formula  theory  remark  reaction barrier measured from the adsorbed reactant [eV]
CH3C(CH)O* → CH3C(C)O* + H* on Mo(321)  r2SCAN+rVV10//rev-vdW-DF2  the same calculation in rev-vdW-DF2 missed its lab check  0.31